{"compound": "LaPd2As2", "space_group": "I4/mmm", "method": "PET-OMAD-S (machine-learned potential)", "formation enthalpy [eV/atom]": -0.9}
{"compound": "ScNi2Ga", "space_group": "Fm-3m", "method": "LDA", "density of electronic states g(E) within roughly 0.2 eV on either side of the Fermi level [states/eV per atom]": 0.575, "average v_F [10⁵ m/s]": 4.845, "Hill-averaged shear modulus G_H [GPa]": 57.35, "Young's modulus E in the Hill approximation [GPa]": 154.0, "elastic modulus C11 [GPa]": 210.8, "elastic modulus C12 [GPa]": 139.7}